First-principles data

| formula | system | method | remark | forward-switching intrinsic Ec, from the steepest gradient of the energy–polarization path [MV/cm] | backward intrinsic coercive field (maximum-slope estimate from the switching path) [MV/cm] |
|---|---|---|---|---|---|
| wurtzite Zn0.67Mg0.33O with Al on 4.17% of the cation sites and compensating vacancies on 2.08% of the cation sites | stress-free, one quasi-random Zn29Mg16Al2O48 cell, uniform polarization reversal through the layered hexagonal structure | PBEsol | the same calculation in r2SCAN+rVV10 missed its lab check; real films switch at far lower fields | 11.4 | 10.1 |